First-principles data

compound, symmetry, case, functional, remark, work function φ [eV]
(1 0 0) PdSc2Si2 surface, P4/mbm, 9.5 Å film, r²SCAN, -, 3.6
(11-20) Al6NiRh3 surface, P3m1, 4.1 Å film, HSE, -, 4.6
(1 1 0) WFe5Si4 surface, P4/mmm, 3.8 Å film, GGA-PBEsol, -, 4.8
Ca2Pd6Ga, C2/m, "(001) surface, 17.6 Å film", r²SCAN, -, 4.8
(0001) Cu2Rh surface, P-3m1, 12.5 Å film, HSE12s, doubtful, 4.7
Nb4B2SnAs, P-6m2, "(11-20) surface, 6.6 Å film", HSE, doubtful, 4.0
GaAuMg6, -, "(100) surface slab, about 7 Å thick ({110} on the underlying tetragonal axes), with Li for the outermost Mg", GGA-PBEsol, -, 3.4
Ta8Cr, I4/mmm, "(110) surface, 20.6 Å film", r2SCAN+rVV10, -, 5.0
(0 0 1) Pd2Te surface, I4/mmm, 12.3 Å film, rev-vdW-DF2, -, 4.7
(0 1 0) Fe9Ge surface, C2/m, 7.9 Å film, HSE12s, -, 4.4
(1 0 1) ZnZr4Sb surface, P4/mcc, 6.5 Å film, GGA-PBEsol, -, 3.7
Pt, -, "(111) surface slab, about 9 Å thick, with Pd for the outermost Pt", HSE, -, 5.3